Simulation summary

a-InGaZnO4 obtained at a quenching rate of 3 K ps⁻¹, O vacancy (charge +1; the missing O was bonded to 1 In, 1 Ga and 2 Zn; nearest metals Ga at 1.8 Å, Zn at 2.1 Å, Zn at 2.5 Å, In at 2.6 Å and Ga at 3.5 Å) | HSE06 on r2SCAN geometries (remark: not checked against measurements; a learned potential made the glass; it may ionize in a larger cell; this form is never the stable one in HSE06) | square root of the second central moment of the full EPR spectrum due to In, Ga and H hyperfine interactions: 58.8 mT | standard deviation of the full EPR spectrum due to In, Ga and H hyperfine splittings excluding the largest-contributing nucleus: 14.9 mT | spin-density participation ratio normalised to a cell of about 170 atoms: 0.044
amorphous oxide with a metal composition of In:Ga:Zn = 1:3:2, O vacancy (charge +1; the missing O was bonded to 2 In, 1 Ga and 1 Zn; nearest metals In at 1.7 Å, Ga at 1.8 Å, Zn at 2.6 Å, In at 2.6 Å and Ga at 3.7 Å) | HSE06 on r2SCAN geometries (remark: not checked against measurements; a learned potential made the glass; this form is never the stable one in HSE06) | square root of the second central moment of the full EPR spectrum due to In, Ga and H hyperfine interactions: 326.2 mT | standard deviation of the full EPR spectrum due to In, Ga and H hyperfine splittings excluding the largest-contributing nucleus: 8.7 mT | spin-density participation ratio normalised to a cell of about 170 atoms: 0.043
amorphous oxide with a metal composition of In:Ga:Zn = 1:2:1, O vacancy (charge +1; the missing O was bonded to 1 In and 2 Ga; nearest metals In at 1.7 Å, Ga at 2.0 Å, Ga at 2.0 Å, Ga at 3.6 Å and Ga at 3.8 Å) | LAK on r2SCAN geometries (remark: not checked against measurements; a learned potential made the glass; this form is never the stable one in HSE06) | square root of the second central moment of the full EPR spectrum due to In, Ga and H hyperfine interactions: 620.4 mT | standard deviation of the full EPR spectrum due to In, Ga and H hyperfine splittings excluding the largest-contributing nucleus: 7.6 mT | spin-density participation ratio normalised to a cell of about 170 atoms: 0.028
In-Zn-O in the amorphous phase (In:Zn at. ratio 1:3), interstitial H (charge 0; as H on metal; nearest metals Zn at 1.6 Å, Zn at 1.7 Å, Zn at 2.8 Å, In at 2.9 Å and Zn at 3.4 Å) | LAK on r2SCAN geometries (remark: not checked against measurements; a learned potential made the glass; the structure isn't a minimum in HSE06; this form is never the stable one in HSE06) | square root of the second central moment of the full EPR spectrum due to In, Ga and H hyperfine interactions: 9.6 mT | standard deviation of the full EPR spectrum due to In, Ga and H hyperfine splittings excluding the largest-contributing nucleus: 7.4 mT | spin-density participation ratio normalised to a cell of about 150 atoms: 0.086
amorphous oxide with a metal composition of In:Ga:Zn = 2:3:1, O vacancy (charge +1; the missing O was bonded to 2 Ga and 1 Zn; nearest metals Ga at 1.8 Å, Zn at 2.0 Å, In at 2.5 Å, Ga at 3.0 Å and Zn at 3.2 Å) | LAK on r2SCAN geometries (remark: not checked against measurements; a learned potential made the glass; it may ionize in a larger cell; this form is never the stable one in HSE06) | square root of the second central moment of the full EPR spectrum due to In, Ga and H hyperfine interactions: 91.2 mT | standard deviation of the full EPR spectrum due to In, Ga and H hyperfine splittings excluding the largest-contributing nucleus: 27.0 mT | spin-density participation ratio normalised to a cell of about 170 atoms: 0.038
Ga-Zn-O in the amorphous phase (Ga:Zn at. ratio 1:2), O vacancy holding one H (charge 0; as H on metal; the missing O was bonded to 2 Ga and 1 Zn; nearest metals Zn at 1.6 Å, Ga at 1.8 Å, Zn at 3.0 Å, Ga at 3.0 Å and Zn at 3.4 Å) | LAK on r2SCAN geometries (remark: not checked against measurements; a learned potential made the glass; this form is never the stable one in HSE06) | square root of the second central moment of the full EPR spectrum due to In, Ga and H hyperfine interactions: 43.9 mT | standard deviation of the full EPR spectrum due to In, Ga and H hyperfine splittings excluding the largest-contributing nucleus: 1.1 mT | spin-density participation ratio normalised to a cell of about 160 atoms: 0.051
amorphous In-Zn oxide (In:Zn = 1:2), O vacancy (charge +1) | LAK on r2SCAN geometries (remark: not checked against measurements; a learned potential made the glass; such forms are almost never the stable ones; most sites may ionize in a larger cell; some sites aren't minima in HSE06) | σ of the entire EPR pattern (In, Ga and H hfs), avg. of 17 sites: 182.1 mT | minimum standard deviation of the full EPR spectrum due to In, Ga and H hyperfine coupling among 17 sites: 12.3 mT | highest root-mean-square width of the overall ESR hyperfine envelope from In, Ga and H nuclei among 17 sites: 377.9 mT | 1σ spread of ΔB_rms for the full ESR pattern from In, Ga and H hyperfine splittings (17 sites): 104.1 mT
amorphous oxide with a metal composition of In:Ga:Zn = 1:1:4, O vacancy holding two H (charge +1; as two H on metals; the missing O was bonded to 2 In and 2 Zn; nearest metals Zn at 2.0 Å, In at 2.0 Å, Zn at 2.2 Å, In at 2.9 Å and Ga at 3.0 Å) | HSE06 on r2SCAN geometries (remark: not checked against measurements; a learned potential made the glass; the structure isn't a minimum in HSE06; this form is never the stable one in HSE06) | square root of the second central moment of the full EPR spectrum due to In, Ga and H hyperfine interactions: 18.3 mT | standard deviation of the full EPR spectrum due to In, Ga and H hyperfine splittings excluding the largest-contributing nucleus: 10.9 mT | spin-density participation ratio normalised to a cell of about 160 atoms: 0.040
In-Ga-O in the amorphous phase (In:Ga at. ratio 1:5), O vacancy holding one H (charge 0; as H on metal; the missing O was bonded to 3 Ga; nearest metals Ga at 1.6 Å, Ga at 1.9 Å, Ga at 2.3 Å, Ga at 3.4 Å and Ga at 3.6 Å) | LAK on r2SCAN geometries (remark: not checked against measurements; a learned potential made the glass; this form is never the stable one in HSE06) | square root of the second central moment of the full EPR spectrum due to In, Ga and H hyperfine interactions: 131.9 mT | standard deviation of the full EPR spectrum due to In, Ga and H hyperfine splittings excluding the largest-contributing nucleus: 7.1 mT | spin-density participation ratio normalised to a cell of about 180 atoms: 0.023
In-Zn-O in the amorphous phase (In:Zn at. ratio 1:1), interstitial H (charge 0; as H on metal; nearest metals Zn at 1.8 Å, Zn at 1.8 Å, Zn at 2.9 Å, Zn at 3.1 Å and In at 3.6 Å) | HSE06 on r2SCAN geometries (remark: not checked against measurements; a learned potential made the glass; this form is never the stable one in HSE06) | square root of the second central moment of the full EPR spectrum due to In, Ga and H hyperfine interactions: 17.2 mT | standard deviation of the full EPR spectrum due to In, Ga and H hyperfine splittings excluding the largest-contributing nucleus: 8.2 mT | spin-density participation ratio normalised to a cell of about 160 atoms: 0.035
Ga2O3 in the amorphous state, O vacancy (charge +1; the missing O was bonded to 3 Ga; nearest metals Ga at 1.9 Å, Ga at 2.3 Å, Ga at 2.5 Å, Ga at 2.7 Å and Ga at 2.9 Å) | r2SCAN meta-GGA (remark: not checked against measurements; a learned potential made the glass; the structure isn't a minimum in HSE06; this form is never the stable one in HSE06) | square root of the second central moment of the full EPR spectrum due to In, Ga and H hyperfine interactions: 114.7 mT | standard deviation of the full EPR spectrum due to In, Ga and H hyperfine splittings excluding the largest-contributing nucleus: 7.2 mT | spin-density participation ratio normalised to a cell of about 180 atoms: 0.026